Computed values

formula & space group & method & formation energy [eV per atom] & measured \\
\hline
antifluorite diberyllium boride & - & optB88-vdW & 0.0 & formation enthalpy -0.241 eV/atom (298 K) \\
m-lanthanum niobate & - & r2SCAN0 & -3.5 & - \\
La$_3$Te$_4$ & I$\bar{4}$3d & rev-vdW-DF2 & -1.6 & - \\
cubic Laves phase NbCr$_2$ & - & vdW-DF2 & 0.0 & formation enthalpy -20.9 kJ/mol \\